DFT results

When Ti₃Au [I4/mmm, tetragonal] (at the lattice parameters of Ti₃Cu) is calculated with HISS, the D(E) averaged from about 0.2 eV below to about 0.2 eV above EF is 0.821 states/eV per atom.
When 1T-vanadium disulfide is calculated with r2SCAN-L, the D(E) averaged from about 0.2 eV below to about 0.2 eV above EF is 0.406 states/eV per atom, the average Fermi velocity is 1.935 10⁵ m/s, the spin polarization near the Fermi level is 37.20 % and the largest atomic spin magnetic moment is 1.001 Bohr magnetons.
When LaIrAsO [P4/nmm, tetragonal] is calculated with GGA-PBEsol, the D(E) averaged from about 0.2 eV below to about 0.2 eV above EF is 0.311 states/eV per atom, the G_Hill is 61.54 GPa, the VRH Young's modulus is 156.4 GPa, the single-crystal elastic constant C11 is 235.2 GPa, the single-crystal elastic constant C12 is 94.73 GPa and the single-crystal elastic constant C13 is 75.78 GPa.
We ran HSE on Y₄LiZn [P4/mmm, tetragonal] and found that its D(E) averaged from about 0.2 eV below to about 0.2 eV above EF is 0.777 states/eV per atom, its G_Hill is 30.69 GPa, its VRH Young's modulus is 74.21 GPa, its single-crystal elastic constant C11 is 80.67 GPa, its single-crystal elastic constant C12 is 26.21 GPa and its single-crystal elastic constant C13 is 24.62 GPa.
When ScVN₂ [R3̄m, rhombohedral] (at the lattice parameters of ScTiN₂) is calculated with LDA, the D(E) averaged from about 0.2 eV below to about 0.2 eV above EF is 0.509 states/eV per atom and the average Fermi velocity is 3.165 10⁵ m/s.
We ran LDA on TiP-type molybdenum monocarbide (at p = 12 GPa) and found that its D(E) averaged from about 0.2 eV below to about 0.2 eV above EF is 0.346 states/eV per atom.
When Pd₃Al [P6₃/mmc, hexagonal] (at the lattice parameters of Ag₃Al) is calculated with AM05, the D(E) averaged from about 0.2 eV below to about 0.2 eV above EF is 0.820 states/eV per atom.
When CaLaNi₂Si₄ [Amm2, orthorhombic] (biaxially strained by +3% in the (100) plane, cell otherwise fixed) is calculated with TM, the D(E) averaged from about 0.2 eV below to about 0.2 eV above EF is 0.440 states/eV per atom.
When infinite-layer CaCuO₂ (+0.75% uniaxial deformation along [110]) is calculated with LDA, the D(E) averaged from about 0.2 eV below to about 0.2 eV above EF is 0.173 states/eV per atom, the average Fermi velocity is 6.724 10⁵ m/s, the strain energy is 0.587 meV per atom and the tension-positive uniaxial stress is 2.500 GPa.
We ran rVV10 on TaMoS₃Te [P3m1, trigonal] and found that its D(E) averaged from about 0.2 eV below to about 0.2 eV above EF is 0.484 states/eV per atom, its G_Hill is 27.70 GPa, its VRH Young's modulus is 70.91 GPa, its single-crystal elastic constant C11 is 171.0 GPa, its single-crystal elastic constant C12 is 49.00 GPa and its single-crystal elastic constant C13 is 13.40 GPa.
We ran WC on Nb₂Ni₃Co [R3̄m, rhombohedral] and found that its D(E) averaged from about 0.2 eV below to about 0.2 eV above EF is 1.544 states/eV per atom.
When rhombohedral phosphorus is calculated with r²SCAN, the D(E) averaged from about 0.2 eV below to about 0.2 eV above EF is 0.128 states/eV per atom.
When TiNbGaAl [Pmmm, orthorhombic] (biaxially strained by +2% in the (100) plane, cell otherwise fixed) is calculated with GGA-PBEsol, the D(E) averaged from about 0.2 eV below to about 0.2 eV above EF is 0.563 states/eV per atom, the average Fermi velocity is 4.795 10⁵ m/s, the strain energy is 11.32 meV per atom and the mean in-plane stress (negative in compression) is 5.524 GPa.
When rock-salt ScS [Fm-3m] (-1.5% uniaxial strain along [001]) is calculated with r²SCAN, the D(E) averaged from about 0.2 eV below to about 0.2 eV above EF is 0.505 states/eV per atom, the average Fermi velocity is 7.561 10⁵ m/s, the strain energy is 3.444 meV per atom and the tension-positive uniaxial stress is -4.230 GPa.
We ran AM05 on Ba₂In₃Ge [R3̄m, rhombohedral] and found that its D(E) averaged from about 0.2 eV below to about 0.2 eV above EF is 0.451 states/eV per atom.
We ran r²SCAN on TaZr₃C₂N₂ [Cmmm, orthorhombic] and found that its D(E) averaged from about 0.2 eV below to about 0.2 eV above EF is 0.283 states/eV per atom.
When VCu₂Zn [P4/mmm, tetragonal] is calculated with r²SCAN, the D(E) averaged from about 0.2 eV below to about 0.2 eV above EF is 0.680 states/eV per atom, the average Fermi velocity is 4.492 10⁵ m/s, the ħω_p (directional average) is 6.372 eV, the Drude plasma frequency for light polarized in the basal plane is 7.033 eV, the c-axis Drude plasma frequency is 4.781 eV and the mean ρ0 × λ over crystal directions is 6.826 10⁻¹⁶ Ω m².
When Co4HfNbSi4 [Cmmm] is calculated with r²SCAN, the D(E) averaged from about 0.2 eV below to about 0.2 eV above EF is 0.416 states/eV per atom.
We ran GGA-PBEsol on TiBiTe₂ [P6̄m2, hexagonal] and found that its D(E) averaged from about 0.2 eV below to about 0.2 eV above EF is 0.700 states/eV per atom, its average Fermi velocity is 3.912 10⁵ m/s, its spin polarization near the Fermi level is 1.29 %, its G_Hill is 18.02 GPa, its VRH Young's modulus is 48.71 GPa and its single-crystal elastic constant C11 is 90.20 GPa.
When Ni₂GaSi [P4/mmm, tetragonal] is calculated with WC, the D(E) averaged from about 0.2 eV below to about 0.2 eV above EF is 0.240 states/eV per atom and the average Fermi velocity is 7.817 10⁵ m/s.
When CaIrZn [Imma] is calculated with r²SCAN, the D(E) averaged from about 0.2 eV below to about 0.2 eV above EF is 0.649 states/eV per atom, the ħω_p (directional average) is 3.754 eV and the mean ρ0 × λ over crystal directions is 15.54 10⁻¹⁶ Ω m².
We ran r2SCAN+SOC on Ca₂Cu₃ [P3̄m1, trigonal] and found that its D(E) averaged from about 0.2 eV below to about 0.2 eV above EF is 0.513 states/eV per atom.
When Nb₂Mn₃Si [R3̄m, rhombohedral] is calculated with r2SCAN+rVV10, the D(E) averaged from about 0.2 eV below to about 0.2 eV above EF is 0.805 states/eV per atom, the spin polarization near the Fermi level is 4.56 % and the largest atomic spin magnetic moment is 1.853 Bohr magnetons.
We ran HSE on TaIrRhZn [I4̄m2, tetragonal] (-0.75% uniaxial deformation along [001]) and found that its D(E) averaged from about 0.2 eV below to about 0.2 eV above EF is 0.219 states/eV per atom, its average Fermi velocity is 8.631 10⁵ m/s, its strain energy is 0.469 meV per atom and its tension-positive uniaxial stress is -1.414 GPa.